Simulation summary

formula & system & theory & remark & result \\
\hline
the reaction Ru(tmm)(CO)3* + O* → Ru(tmm)(CO)2* + CO2* on Ru(0001) precovered with 10.1 O per nm² & 1.59 nm² cell, tmm: trimethylenemethane & harmonic transition-state theory on optB88-vdW//rev-vdW-DF2 & the same calculation in rev-vdW-DF2 missed its lab check on clean surfaces' barriers; the barrier may be far too high, as the path may not begin at the reactant's lowest pose; the barrier may be too low, as DFT didn't follow the whole path; DFT didn't follow the whole path; may be too fast, as any rise to the separated fragments isn't counted & log10 of the forward reaction rate per site in s⁻¹ at unit coverages and 200 °C -5.5; log10 of the forward reaction rate per site in s⁻¹ at unit coverages and 300 °C -2.2; log10 of the forward reaction rate per site in s⁻¹ at unit coverages and 400 °C 0.1 \\
reaction N2H4* → 2 NH2* on Mo(110) precovered with 1.7 PhEt per nm² & 1.75 nm² cell, PhEt: ethylbenzene & harmonic transition-state theory on r²SCAN+rVV10//rev-vdW-DF2 & the same calculation in rev-vdW-DF2 missed its lab check on clean surfaces' barriers; the search may have missed a lower arrangement of the layer & log10 of the forward rate constant in s⁻¹ at 200 °C 9.9; log10 of the forward rate constant in s⁻¹ at 300 °C 10.6; log10 of the forward rate constant in s⁻¹ at 400 °C 11.0; log10 of the reverse rate coefficient in s⁻¹ per surface site at 300 °C, for unit coverages of the reacting species -16.7 \\